First-principles data

According to PBE, orthorhombic Sn$_{2}$Cu$_{3}$Ni$_{3}$ in Amm2, #38 ((001) in-plane biaxial strain of -4.5%) has an atomic volume of 13 Å^3/atom.